Calculated properties

hexagonal La2O3 (space group P-3m1, no. 164), Zr on the La site paired with an interstitial H atom (Zr_La–H_i), charge 0, C1 but nearly Cs symmetry, local vibrational mode: the 4th highest of 5, mostly of atoms other than the defect's H by r2SCAN meta-GGA (remark: the structure may be metastable in r2SCAN) → fractional contribution to the kinetic energy of the mode from one oxygen atom located 2.63 Å from the defect hydrogen 0.32, largest single-atom fractional contribution to the kinetic energy of the mode among 5 nearby oxygen atoms 0.19, fraction of the mode's kinetic energy on a nearby O atom (2nd largest contribution among 5 such atoms) 0.17, fraction of the mode's kinetic energy on a nearby O atom (3rd largest contribution among 5 such atoms) 0.09, normalized kinetic energy distribution (KED) weight of the O atom contributing 4th most to the mode out of 5 nearby 0.08, normalized kinetic energy distribution (KED) weight of the O atom contributing 5th most to the mode out of 5 nearby 0.07